Simulation summary

RbKMgCl4 in I4mm, #107 / optB88-vdW / mean electron effective mass: 0.40 electron masses